According to r2SCAN ΔSCF on r2SCAN+rVV10 geometries, an O atom (in CH3O3S; bonded to S; one of 2 alike) of the adsorbed product of the step OH* + MeSO3H → O3SMe* + H2O on SiO₂ (amorphous, 4.1 surface OH per nm²) (coverage 0.69 per nm²) (remark: its lab check passed, but had no case like this; one small patch, and a learned potential made the glass; the surface is metastable, as it has a lower form; the product may have lower forms) has a core-level O 1s binding energy (from the vacuum level of the adsorbate-free surface, calibrated to one measured line) of 538.23 eV, a core-level O 1s binding-energy shift (relative to the substrate's own line) of 0.02 eV, an initial-state part of the O 1s shift (relative to the substrate's own line) of 0.02 eV and a final-state (screening) part of the O 1s shift (relative to the substrate's own line) of 0.00 eV.

According to GGA-PBEsol, the step along [010] on the Al-terminated (100) surface of AlRu (Pm3̄m) (unreconstructed, one layer high, from the vicinal (301) surface with terraces 8.9 Å wide, second lowest-energy edge termination in PBEsol at midway chemical potentials, whose least coordinated atom is Al with 8 neighbours, with 0.5 fewer Al atoms per period than the crystal and its terraces would have, for the Al atom with 9 neighbours within 3.09 Å) has an outward displacement from the bulk site (normal to the vicinal surface) of -0.19 Å and a mean change in its bond lengths from the bulk of -2.4 %.

At the PBEsol ΔSCF on r2SCAN geometries level, the F–S complex (F_O–S_O) in β-Ga₂O₃ (C2/m) (charge +1, on the O site with 3 Ga at 1.84 to 1.94 Å, atom: S with 3 Ga at 2.18 to 2.31 Å, 1 F at 2.80 Å and 1 O at 2.82 Å, part of the defect) (remark: such values missed their lab check, which had only other elements) shows a core-level S 2p binding-energy shift (relative to S on O's site at charge 0) of 0.36 eV.

At the LAK on r2SCAN geometries level, a Ga atom (bonded to 5 O at 1.85 to 2.05 Å) in amorphous indium gallium zinc oxide with an atomic ratio of In:Ga:Zn = 4:1:1 (defect-free, quenched sample 4) (remark: such values missed their lab check; a learned potential made the glass; the sign means little, as η is near 1) shows a quadrupole coupling C_Q of ⁷¹Ga of 14.2 MHz.

At the scalar-relativistic LDA level, an isolated pair of neutral Al and Hf atoms (lowest electronic state found, head-on collision, by centre-of-mass energy) (remark: not checked against measurements; lacks spin-orbit coupling, which matters here) shows a distance of closest approach (at 1 eV) of 1.907 Å, a distance of closest approach (at 3 eV) of 1.779 Å, a distance of closest approach (at 10 eV) of 1.551 Å, a distance of closest approach (at 30 eV) of 1.302 Å and a distance of closest approach (at 100 eV) of 1.025 Å.

At the HSE06 on r2SCAN geometries level, InGaZnO₄ in the R3m structure with 25% Tl occupancy of the Ga positions (dopant density 3.1×10²¹ cm⁻³) (crystal with Ga and Zn in separate layers, periodic array of neutral dopants, at the undoped r2SCAN lattice, no spin-orbit coupling) (remark: not checked against measurements) shows a number of free carriers per dopant in the host's bands of 0.00, a theoretical band gap of the undoped host of 2.996 eV and a theoretical gap between the doped cell's filled and empty bands (at the sampled k-points) of 2.629 eV.

At the PBE0-D3(BJ) level, gaseous TaF5(thf) (thf: tetrahydrofuran) shows a dipole moment of 6.46 D, a HOMO energy of -9.13 eV, a theoretical HOMO-LUMO gap of 7.66 eV, a zero-point energy of 343.4 kJ/mol, a standard entropy at 298 K of 481 J/(mol K) and a harmonic wavenumber of the strongest infrared band of 636 cm-1.

According to r²SCAN, an O atom (neighbours Ga at 1.87 Å (which has 4 O), Zn at 1.91 Å (5 O), Zn at 2.15 Å (3 O), In at 2.37 Å (5 O); 3.12 Å from the defect) at an O vacancy holding one H (charge -1; as H on metal; the missing O was bonded to 2 In, 1 Ga and 1 Zn; nearest metals In at 2.1 Å, Zn at 2.1 Å, Ga at 2.1 Å, In at 2.2 Å and Zn at 3.3 Å) in amorphous indium gallium zinc oxide with an atomic ratio of In:Ga:Zn = 2:1:3 (remark: such values missed their lab check; a learned potential made the glass; metals trap two of the electrons, and in HSE06 such forms are almost never as stable as charge +1; includes a lasting rearrangement of the glass) has a quadrupole coupling C_Q of ¹⁷O of 2.63 MHz and a field-gradient asymmetry η of 0.11.